At the HSE06 level, orthorhombic SnSrBaO$_{4}$ [Cmcm] shows a calculated electronic band gap of 4.49 eV.
At the BLYP+SOC level, tetragonal Ru$_{2}$MoNb$_{3}$ [P4/mmm] (remark: doubtful) shows a near-Fermi-level density of states (DOS, window half-width ≈ 0.2 eV) of 0.848 states/eV per atom.
According to HSE06, trigonal ZnCd$_{2}$MgO$_{4}$ [P3m1] (remark: doubtful: it includes the strain energy of another functional's geometry) has an E$_{f}$ of -1.54 eV/atom.
According to PET-MAD-S 1.6 (machine-learned potential), cubic ordered NaBr$_{0.25}$Cl$_{0.75}$ [Pm-3m] has an atomic volume of 23.1 A^3/atom.
At the PBEsol level, tetragonal ZnPb$_{3}$Se$_{4}$ [I-42m] (fixed Hg$_{3}$ZnSe$_{4}$ cell) (remark: without LO-TO splitting) shows a highest Γ-point phonon frequency of 277 1/cm.
According to mBJ, CaCdO2 [R-3m] has a directionally averaged hole effective mass (harmonic mean) of 0.991 m0.
According to HSE06, cubic InMgLi$_{2}$ [Fm-3m] has a calculated electronic band gap of 0.00 eV.
According to HSE06, orthorhombic InZnAg$_{2}$ [Fmmm] has a near-Fermi-level density of states (DOS, window half-width ≈ 0.4 eV) of 0.244 states/eV per atom.
According to PBEsol, B2 PdMn (under biaxial strain of +1% in the (110) plane) (remark: not the ground state) has a lowest zone-center optical phonon frequency (negative if imaginary) of 196.1 1/cm.
At the r²SCAN level, scheelite NbYO$_{4}$ (-1.5% strain applied along the [001] axis) shows a lowest zone-center optical phonon frequency (negative if imaginary) of 114.5 1/cm, a mean electronic dielectric constant ε$_{∞}$ of 4.454, a mean long-wavelength refractive index of 2.110 and a birefringence (n$_{e}$ − n$_{o}$) of -0.070.
According to PBEsol, orthorhombic CuAu$_{3}$La$_{2}$ [Pmm2] has an E$_{f}$ of -0.66 eV/atom.
According to optB86b-vdW, monoclinic BiSn$_{2}$Hg$_{2}$As$_{3}$ [C2] (remark: doubtful: it includes the strain energy of another functional's geometry) has a mixing energy relative to HgSnAs$_{2}$ and HgSnBi$_{2}$ in the I-42d structure of 7.926 meV atom⁻¹.